According to r²SCAN+rVV10, KLiGa2Sb2 in P3m1 has a net magnetic moment μ of 0.00 μB/atom.

According to r²SCAN+rVV10, tetragonal CuBaSb2 in #129 has an atomic volume of 28.6 A^3/atom.

At the r²SCAN+rVV10 level, orthorhombic AgTlTeO3 in #45 shows a net magnetic moment μ of 0.00 μB/atom.

According to an independent-particle absorption spectrum (r²SCAN, shifted to HSE06's gap), orthorhombic SnCa2O4 in #55 (gap: HSE06, wavelength: 589, thickness: 500) has a calculated absorption onset relative to the band gap of 0.18 eV, a spread of the absorption onset energy E_onset between polarisations of 0.20 eV, a linear absorption coefficient at a wavelength of 589 nm of 0.00 per μm, a theoretical maximum solar cell efficiency for a film 500 nm thick of 0.0 %, a refractive index n (λ = 589 nm) of 1.90 and a birefringence value (Δn) at λ = 589 nm of 0.035.

According to Boltzmann equation in PET-MAD, on a structure that the potential relaxed and DFT didn't, orthorhombic LiKO in #64 (temperature: 300) has an average κ_L at room temperature (MLIP, BTE) of 1.82 W/mK, a largest principal value of the lattice thermal conductivity tensor at room temperature (machine learning interatomic potential, phonon BTE) of 2.31 W/mK, a smallest eigenvalue of κ_lat (ML potential, phonon BTE, T = 300 K) of 0.94 W/mK, a max/min LTC anisotropy at room temperature (MLIP-BTE) of 2.47, an average lattice thermal conductivity without isotope scattering at room temperature from the Boltzmann transport equation with a machine-learned interatomic potential of 1.87 W/mK and an average phonon linewidth as a percentage of frequency at room temperature from a BTE calculation with a machine learning potential (MLP) of 8.0 %.

According to r2SCAN, tetragonal K2TeI4 in #123 has a ρ of 3.69 g cm⁻³, an energy above the lowest-energy combination of other phases of 39 meV per atom and a cohesive energy of 2.29 eV/atom.

According to PBEsol with the coupling to phonons, hexagonal Hg2Th in #194 has an electronic specific heat coefficient γ of 4.27 mJ/(mol K²).

According to r2SCAN, Cd3In2Te6 in R3 has an atomic volume of 36.3 A^3/atom.